DFT results

β-Ga2O3 [C2/m], C on O's site, on the 4i site with 3 Ga neighbours at a mean 1.87 Å by HSE -> r_min(C–Ga), charge state q = -1 1.87 Å, off-centre displacement of the C atom at charge -1 0.08 Å
cubic gallium antimonide, interstitial carbon (C_i) by DD-RSH-CAM -> r_min(C–Ga), charge state q = +1 1.91 Å, r_min(C–Ga), charge state q = 0 1.95 Å, r_min(C–Ga), charge state q = -1 1.97 Å